Simulation summary

Compound & System & Method & Remark & Result \\
\hline
baddeleyite-type hafnium(IV) oxide & In$_\text{Hf}$–Zr$_\text{Hf}$ center, charge -1, atom: O with 1 Zr at 2.01 Å, 1 Hf at 2.09 Å and 1 In at 2.12 Å, 2.0 Å from the defect & r2SCAN & - & Bader charge of O (ground state) -1.28 e; change in the Bader charge of O (from the perfect crystal) 0.01 e \\
amorphous SiO$_{2}$ with 4.1 OH groups/nm² & surface O atom (bonded to Si, and to Sb of the adsorbate; accepting an H bond from O; 0.7 Å below the adsorbate-free surface's top heavy atom; one of 2 alike) beside the adsorbed product of the step O-H* + O-Sb(NMe2)2* → (O)2Sb(NMe2)* + HNMe2 (earlier: Sb(NMe2)3 binds at O-H and loses NMe2 as HNMe2), coverage = 0.69/nm2 & r2SCAN on r2SCAN+rVV10 geometries & one small patch, and a learned potential made the glass; the surface is metastable, as it has a lower form; the product may have lower forms; less sure, as electrons probably drifted into a level that the hole pulls down & Bader charge of O (with the core hole, counting its charge) -0.86 e \\
hydroxylated hexagonal La2O3(0001), with 10.0 OH per nm² & O atom (in CH4AlO; bonded to H and Al, and to La of the surface; accepting 2 H bonds from O) of the adsorbed product of the step O-AlMe2* + H2O → O-AlMe(OH)* + CH4 (earlier: AlMe3 monomer binds at O-H and loses Me as CH4), coverage 0.83 per nm² & r2SCAN on r2SCAN+rVV10 geometries & one of several forms of this termination; the surface is metastable, as it has a lower form; the product may have lower forms & Bader charge of O (ground state) -1.43 e \\